Simulation summary

Task: estimate the PBE+D3(BJ) result for AsCd$_2$Cl in #160.
Answer: wavenumber of the lowest-lying optical phonon at the Brillouin zone centre (negative if imaginary) 27.13 cm^-1